Calculated properties

formula  case  method  result
ZrO2 (Pca2₁) doped with Ce at 6.25% of the cation sublattice  (111) film at -1% biaxial strain, one quasi-random Zr30Ce2O64 cell  r2SCAN+rVV10  effective coordination number of Ce 6.7; mean bond length of Ce 2.261 Å; effective coordination number of Zr 6.8; mean bond length of Zr 2.143 Å; effective coordination number of O 3.4; mean bond length of O 2.147 Å
cerium-doped Hf0.5Zr0.5O2, antipolar orthorhombic phase (Pbca), dopant concentration 6.25% of cation sites  clamped to the polar phase's (001) plane at -1% biaxial strain, in its own lowest orientation, one quasi-random Hf15Zr15Ce2O64 cell  r2SCAN+rVV10  effective coordination number of Ce 6.8; mean bond length of Ce 2.257 Å; effective coordination number of Hf 6.9; mean bond length of Hf 2.132 Å; effective coordination number of Zr 6.8; mean bond length of Zr 2.145 Å